Simulation summary

Formula, Symmetry, System, Functional, E_vac − E_VBM [eV]
HfSSe, P-3m1, "sheet, 4 layers", HSE03, 6.11
t-HfO2(1 0 0) surface, -, film thickness 10.8 Å, HSE06@PBE, 6.99